DFT results

DFT (r2SCAN) gives TlPt3O4 (Fm-3m) an electrons per atom (filled shells, O 2p) of 4.9 and a band centre from the valence band top (filled shells, O 2p) of -5.15 eV.